Calculations on ordered Ge0.5Si2.5N4 (R-3m, No. 166) with GFN1-xTB (tight binding) yield a computed direct gap Eg,dir of 2.216 eV.
Calculations on InGaSb2 (P3m1) with PBEsol (remark: without LO-TO splitting) yield a highest-frequency Γ mode without LO–TO splitting of 205 cm-1.